Computed values

crystal; space group; case; expt.; functional; remark; calculated band gap Eg [eV]
Sc4SiPS2; I-4m2; -; -; HISS; -; 0.0
ordered HgS0.5Te0.5(110) surface; I-42d; slab thickness = 4.4 Å; -; N12-SX; -; 2.0
BaPd2P4(100) surface; I4/mmm; slab thickness = 13.6 Å; -; DFT-PBEsol; -; 0.0
Sc6Au5Ag; -; film, in (010) orientation,, roughly 7 Å in thickness, a {110} face of the cubic parent, outermost gold substituted with palladium; -; hybrid DFT (HSE06); -; 0.0
CaMg3Zn(010) surface; P21/m; slab thickness = 8.5 Å; -; HSEsol; -; 0.0
SnS2; R-3m; ultrathin sheet, 3 layers thick; SnS2 (P-3m1): band gap 2.27 eV (monolayer); HSE06+D3; -; 2.4
Ca2GaAl2(010) surface; C2/m; slab thickness = 8.9 Å; -; HSE03; -; 0.0
LaIrGeN(100) surface; P4/nmm; slab thickness = 8.1 Å; -; hybrid DFT (HSE06); -; 0.0
CaNiO3; I4/mcm; (100) surface, 5.0 Å film; -; hybrid DFT (HSE06); doubtful; 0.6
beta-SrHN(010) surface; -; slab thickness = 5.8 Å; -; hybrid DFT (HSE06); -; 1.6
MnCu4S5(100) surface; I-4; slab thickness = 8.1 Å; -; DFT (r2SCAN); -; 0.0
WCoPt2; I4/mmm; (100) surface, 7.5 Å film; -; BEEF-vdW; -; 0.0
Mo2CSi; P-6m2; (11-20) surface, 4.4 Å film; -; hybrid DFT (HSE06); -; 0.0
NiCu(001) surface; I41/amd; slab thickness = 5.2 Å; -; r2SCAN+SOC; -; 0.0
SrTiO3; P21/m; -; SrTiO3 (cubic perovskite, Pm-3m): band gap 3.2 eV; hybrid DFT (HSE06); -; 5.8
Ag2ZnBr4; P-42m; -; -; DFT (LDA); -; 1.6
HfTaS2Se2; P2/m; -; -; vdW-DF3-opt2; -; 0.0
Ba2AuSe(010) surface; Pmmn; slab thickness = 13.1 Å; -; hybrid DFT (HSE06); -; 0.0
rhombohedral perovskite BaCeO3(11-20) surface; -; slab thickness = 6.2 Å; bulk BaCeO3 (Pnma): optical gap 3.1 eV (powder, onset of absorption edge, air-annealed, optical transmission); hybrid DFT (HSE06); -; 4.2
RhPtNiGa; F-43m; -; -; DFT (LDA); -; 0.0
orthorhombic MnNiGe(010) surface; -; slab thickness = 3.6 Å; -; hybrid DFT (HSE06); -; 0.0
Cd2Nb2O7; C2/m; -; -; DD-r2SCANH; -; 5.8
Ba2Ta2O7(110) surface; C2/m; slab thickness = 18.6 Å; -; MGGAC; -; 4.8
TaNb6(100) surface; I4/mmm; slab thickness = 6.5 Å; -; HISS; -; 0.0